First-principles data

zinc blende GaN with Zn on 8.33% of the cation sites and Ge on 8.33% of the cation sites, stress-free, one quasi-random Ga40Zn4Ge4N48 cell; HSE06 on r2SCAN+rVV10 geometries (remark: this method missed its lab check); calculated band-gap energy (counting any defect levels): 2.45 eV
tetragonal Hf₀.₇₅Zr₀.₂₅O₂:Ti (P42/nmc, Ti at 3.12% of cations), no applied stress, one SQS realization with cell contents Hf₂₃Zr₈TiO₆₄; hybrid DFT (HSE06) (remark: not checked against measurements); calculated band-gap energy (counting any defect levels): 5.35 eV